Computed values

1. amorphous InGaZnO4, In atom (bonded to 5 O; to 6 O without the defect; 2.62 Å from the defect) at interstitial H (charge +1; as a hydroxyl; nearest metals Ga at 2.5 Å, In at 2.6 Å, In at 2.7 Å, In at 2.9 Å and Ga at 2.9 Å): LAK on r²SCAN geometries (remark: such values missed their lab check, which had only other elements; a learned potential made the glass; includes a lasting rearrangement of the glass) ¹¹⁵In quadrupole coupling C_Q (eQV_zz/h) 338 MHz